formula & space group & case & method & remark & result \\
\hline
MoTe2 & P-6m2 & isolated sheet, 2-layer-thick film & HISS & doubtful & CBM effective mass 0.45 m_e \\
Sn4In2PdSr2 & I4/mmm & - & HSEsol & - & near-Fermi-level density of states (DOS, window half-width ≈ 0.4 eV) 0.431 states/eV per atom \\
PtNi2Si4 & R-3m & (11-20) surface, 5.5 Å film & LDA & doubtful: it includes the strain energy of another functional's geometry & surface formation energy 1.95 J/m^2 \\
ZnInBr3 & P1 & Zn_In^0 (site 2 of 2), supercell of 30 atoms & PBEsol & - & average displacement of first-nearest-neighbor atoms away from the defect site -0.172 Å; maximum change in position of a host atom 0.752 Å \\
Ti2WHfO8 & C2/m & - & HSE03 & - & maximum atom-resolved spin moment 0.754 Bohr magnetons \\
HfCrCN & P3m1 & Hf_Cr^0 (site 1 of 3), 48-atom simulation cell, with respect to the elemental phases & r2SCAN & doubtful & ΔE_f -2.22 eV \\
MgCaS2O8 & P-3m1 & - & PBEsol+D3 & - & E_form -2.18 eV atom⁻¹ \\
Pd2Te3 & R-3c & Br_Te, substituted fraction x = 1/18 & HSE06 & - & near-Fermi-level density of states (DOS, window half-width ≈ 0.4 eV) 0.434 states/eV per atom \\
SnVHf2S8 & P2/m & isolated sheet, 2-layer-thick film & HISS & - & magnetic moment 0.08 μB/atom \\
CdPb4S5 & Immm & (100) slab, thickness t = 8.2 Å & revTPSS & doubtful: the cells may differ in a second way, such as a distortion that only some of them made, so their differences needn't come from the stated change & electron affinity χ 3.23 eV \\
Fr2Te3 & Cmc21 & (110) surface, 6.9 Å film & rMS-RPBEl & - & ionization potential 3.88 eV \\
WIn2TlO3F3 & R3 & - & PET-OMat-S (machine-learned potential) & doubtful: the cell and its end members may not have kept one structure & alloy formation enthalpy from the R3 parent compounds Tl3WO3F3 and In3WO3F3 3.827 meV per atom \\